monoclinic zirconium oxide, Tc-for-Zr substitution, total magnetization (μB): 2 for q = -3, 1 for q = -4, metastable minimum for q = -4; HISS (remark: one charge is never the lowest (negative U); the spin is unsure; a lower electronic state was found; one charge would lose its carrier to a band; the host also self-traps holes; such values missed their lab check); emission bandwidth at 0 K for hole capture by a center of charge -4: 0.50 eV
a-In–Ga–Zn–O with cation ratio In:Ga:Zn = 1:4:1, In atom (neighbours O at 2.08, 2.12, 2.29 and 2.33 Å; nearest metal Ga at 3.09 Å; 3.02 Å from the defect) with the most spin in its sphere at an O vacancy holding one H (charge 0; as H on metal; the missing O was bonded to 1 In and 2 Ga; nearest metals Ga at 1.7 Å, Ga at 2.1 Å, In at 3.0 Å, Ga at 3.2 Å and Ga at 3.3 Å); LAK on r²SCAN geometries (remark: not checked against measurements; a learned potential made the glass; it may ionize in a larger cell; the isotropic part lacks core polarization; this form is never the stable one in HSE06); Fermi contact term for ¹¹⁵In: 7672 MHz; weakest principal hyperfine coupling to the indium-115 nucleus: 7582 MHz; principal hyperfine parameter Aii of ¹¹⁵In (second largest in magnitude): 7589 MHz; ¹¹⁵In HFCC (largest-magnitude principal component): 7846 MHz
BAs (space group F-43m), in compression along [111], other stresses relaxed; DFT-PBEsol (remark: not checked against measurements); theoretical compressive strength at the first true-stress peak: 81.4 GPa; nominal compressive strain at the stress maximum: 22 %
acetic acid adsorbed on bare tetragonal SrTiO3(001), SrO-ended, coverage 0.83 per nm², reacted: split into C2H3O2 (on Sr) and H (on O), 1 O-H bond opened; RPBE-D3//r²SCAN+rVV10 (remark: the real surface's reconstruction is left out; other products may be lower); reactive adsorption energy relative to the gas-phase molecule (negative = exothermic): -2.47 eV
α-quartz silicon dioxide, Hf–P complex (Hf_Si–P_Si), charge 0, spin 1/2, about C1 symmetry, nucleus: O with 1 P at 1.58 Å and 1 Hf at 1.98 Å, 1.58 Å from the atom with the most spin; DFT-HSE06 (remark: this charge is never the stable one); a_iso(¹⁷O): -11.4 MHz; anisotropic ¹⁷O hyperfine coupling constant b (A∥ = a + 2b): -3.28 MHz; ¹⁷O quadrupole coupling constant: -5.55 MHz; quadrupolar asymmetry parameter ηQ: 0.30; spin-up minus spin-down electron count in the atom's Voronoi cell: 0.018 electrons; s-orbital spin population in the atom's PAW sphere: 0.001 electrons
ZnO (P63mc) with La on 1.39% of the Zn sites (5.9×10²⁰ cm⁻³), periodic array of neutral dopants, at the undoped r2SCAN lattice, no spin-orbit coupling; DFT-r2SCAN (remark: not checked against measurements); doped-to-undoped band velocity ratio at the Fermi surface, corrected for supercell band folding: 0.99; unfolded spectral weight at the Fermi level: 97 %; La contribution to the band at the Fermi level: 0.6 %; projected weight of the undoped band on the atom to be replaced, at the Fermi surface: 0.6 %
(001) silicon with Hf0.5Zr0.5O2 over an interlayer of SiO2, Hf atom (bonded to 1 H at 1.86 Å and 6 O at 2.00 to 2.52 Å; bonded to the added H; 0.9 Å into the amorphous SiO2 from the SiO2/Hf0.5Zr0.5O2 interface nearest the channel's lower face) at interstitial H (charge -1; 1.8 Å into the amorphous SiO2 from the SiO2/Hf0.5Zr0.5O2 interface nearest the channel's lower face) in a stack; HSE06 ΔSCF (remark: atoms' shifts narrowly missed their lab check; one small model of the interface; a final state kept from drawing electrons into an empty level; the frozen core made Hf's shifts 21% too large in test molecules; includes this model's interface dipole); core-level shift (CLS) of Hf 4f from its mean binding energy inside the pristine (defect-free) amorphous Hf0.5Zr0.5O2: -0.58 eV
reaction Al(CH3CH(CH2)CH3)Cl* → AlCl* + CH3CH(CH2)CH3* on Al/Cu-terminated θ-CuAl2(101); RPBE//rev-vdW-DF2 (remark: this method puts whole depositions too far uphill); energy change of the surface reaction, each species adsorbed on its own: -0.07 eV
hydroxylated α-Al2O3(1-102), with 4.1 terminal OH and 4.1 bridging OH per nm², Cl atom (bonded to Al of the surface; accepting 2 H bonds from O) of reacted SiCl4 (split into Cl3Si (on O) and Cl (on Al)), coverage 0.82 per nm²; PBEsol ΔSCF on r²SCAN+rVV10 geometries (remark: not checked against measurements; other products may be lower); Cl 2p3/2 BE shift (reference: Cl attached to Si in SiCl4 vapor): -2.76 eV
InGaZnO4 in a low-density amorphous state at 5.24 g/cm³, H atom (neighbours Zn at 1.54 Å (which has 3 O); nearest O at 2.44 and 2.61 Å) at an O vacancy with one H 2.5 Å away (charge -1; as H on metal; the missing O was bonded to 2 In and 2 Zn; the metals nearest to the vacant site are In at 1.7 Å, Zn at 1.8 Å, In at 2.1 Å, Zn at 2.3 Å and Ga at 3.4 Å); DFT-r2SCAN (remark: such values missed their lab check, which had only other elements; a learned potential made the glass; it may ionize in a larger cell; metals trap two of the electrons, and in HSE06 such forms are almost never as stable as charge +1); ²H QCC (C_Q): 0.072 MHz; ηQ: 0.04
hydroxylated monoclinic HfO2(-111), with 2.3 terminal OH and 2.3 bridging OH per nm², reaction Ru(dmbd)(CO)3 → Ru(dmbd)(CO)2* + CO (neutral ligand's displacement; dmbd = 2,3-dimethylbutadiene), 1.31 nm² cell; r²SCAN+rVV10 (remark: not checked against measurements; the barrier may be largely the molecule's release from another site); transition-state energy relative to the adsorbed state: 1.58 eV; saddle-point energy relative to the separated reactants: 0.47 eV; reverse activation barrier measured from the adsorbed final state: 0.51 eV; overall activation energy, largest rise from any state to a later one, with desorption included: 1.58 eV
amorphous In-Ga-Zn oxide (In:Ga:Zn = 2:1:3), Ga atom (bonded to 4 O; 2.42 Å from the defect) at interstitial H (charge -1; as a hydroxyl; nearest metals Zn at 2.4 Å, Ga at 2.4 Å, Zn at 2.4 Å, Zn at 2.7 Å and Ga at 3.1 Å); DFT-r2SCAN (remark: not checked against measurements; a learned potential made the glass; it may ionize in a larger cell; metals trap two of the electrons, and in HSE06 such forms are almost never as stable as charge +1; without the cell's charged background, about 0.2 eV higher per unit of positive charge; with the core hole its sign may differ); initial-state ΔBE(Ga 1s) vs. the Ga mean in the defect-free film: 0.19 eV; initial-state contribution to the Ga 1s binding energy shift, referenced to the same atom with no defect present: 0.38 eV
intermediate of the gas-phase ligand exchange Ir(EtCp)(CO)2 + AlH3 → IrH(CO)2 + AlH2(EtCp), S = 0, new bonds formed and old bonds not yet broken; PBE0-D3(BJ)//ωB97X-D3(BJ) (remark: not checked against measurements); relative enthalpy at 298 K (vs. separated reactants): -69.9 kJ/mol
Mo vacancy near the interface of amorphous SiO2 on monolayer MoS2, z = 3.1 Å into the ML MoS2 from interface 1, site with 6 S nearest neighbours; HSE06+D3(BJ) (remark: one site in one model; the carrier is trapped on other atoms nearby; a broken-symmetry spin state); net spin polarization N↑ − N↓ in charge state -2: 0.00 Bohr magnetons; shortest S-S distance across the vacancy in charge state -2: 2.02 Å; peak single-atom spin from Hirshfeld population analysis, on Mo, in the -2 charge state: -0.26 Bohr magnetons
β-gallia, interstitial C atom, charge +1, spin 1/2, about C1 symmetry, nucleus: O with 1 C at 1.40 Å and 2 Ga at 1.93 to 2.10 Å, 1.4 Å from the atom with the most spin; DFT-HSE06 (remark: this charge is never the stable one); a_iso(¹⁷O): -15.8 MHz; anisotropic ¹⁷O hyperfine coupling constant b (A∥ = a + 2b): -14.4 MHz; spin-up minus spin-down electron count in the atom's Voronoi cell: 0.080 electrons; s-orbital spin population in the atom's PAW sphere: 0.002 electrons; PAW-sphere p spin population of the atom: 0.050 electrons
scandium mononitride (ScN) (space group Fm-3m), fully relaxed (110)[1-10] shear deformation; DFT-r2SCAN (remark: past the first instability in r2SCAN); lowest phonon frequency at 7% shear strain (small-supercell wavevectors, translational modes excluded, negative if imaginary): -4.04 THz; lowest phonon frequency at 14% shear strain (small-supercell wavevectors, translational modes excluded, negative if imaginary): -8.02 THz; lowest phonon frequency at 24.5% shear strain (small-supercell wavevectors, translational modes excluded, negative if imaginary): -10.05 THz